| Crystal | Case | Method | Remark | Final-state energy vs. neutral passivated site plus a hole at EV of Ge [eV] |
|---|---|---|---|---|
| O_2Ge≡Si• near the interface of SiO2 on Ge(001) | 1.1 Å into the amorphous SiO2 from interface 2, total charge +1, reaction: Si-H → bare Si + H in a nearby bond | HISS | one path at one site in one model; the same calculation in HSE06 missed its lab check | 2.21 |